Calculated properties

Crystal	Space group	System	Functional	Remark	Result	observed
HgMg2Se5Zn2	I-4m2, No. 119	-	r2SCAN with spin–orbit coupling	-	intrinsic electrical conductivity in the a direction divided by the relaxation time at 900 K 0.0014 ×10¹⁸ per Ω m s; undoped conductivity σ along lattice vector c divided by scattering time τ at 900 K 0.00092 ×10¹⁸ per Ω m s	-
AgIn3Se5	P1	-	HSE06 with spin–orbit coupling	-	intrinsic charge-carrier density (ni, 900 K) 8.7e+15 per cm³	-
cryolite-type F6Na3Ni	-	-	r2SCAN+U	-	heat capacity per unit mass at constant volume and 298 K 0.894 kJ/(kg K)	-
STa6	P-1, No. 2	T = 300 K	r2SCAN meta-GGA	-	cubic anharmonic force as a percentage of the harmonic force at classical thermal displacements 12; four-phonon percentage of the total scattering rate of heat-carrying phonons 3; off-diagonal contribution to lattice thermal conductivity in percent 1	-
double perovskite Ca3O6Te	-	T = 300 K	r2SCAN meta-GGA	-	cubic anharmonic force as a percentage of the harmonic force at classical thermal displacements 14; four-phonon percentage of the total scattering rate of heat-carrying phonons 16; off-diagonal contribution to lattice thermal conductivity in percent 16	-
1T-MoS2	P-3m1, No. 164	-	r2SCAN+rVV10	-	pressure coefficient dω/dp of the highest optical phonon 2.0 cm-1/GPa; mode Grüneisen parameter γ(ω_max) 0.20; minimum mode Grüneisen parameter for frequencies at or above 50 cm-1 0.2; elastic bulk modulus 40 GPa	MoS2 (P63/mmc): bulk modulus = 53.4 GPa
YScO2(O2)	Cm	-	r2SCAN meta-GGA	signs depend on the cell's orientation	piezoelectric polarisation per unit strain, e31 0.25 C/m2; piezoelectric polarisation per unit strain, e32 -0.15 C/m2; piezoelectric polarisation per unit strain, e33 0.03 C/m2; piezoelectric polarisation per unit strain, e35 -0.02 C/m2	-
HfZr3O8	P1	holes	r2SCAN with spin–orbit coupling	-	Seebeck coefficient S at T = 900 K and doping concentration 1e+18 cm⁻³ 828 μV/K; Seebeck coefficient S at T = 900 K and doping concentration 1e+19 cm⁻³ 629 μV/K; Seebeck coefficient S at T = 900 K and doping concentration 1e+20 cm⁻³ 432 μV/K; Seebeck coefficient S at T = 900 K and doping concentration 1e+21 cm⁻³ 244 μV/K	-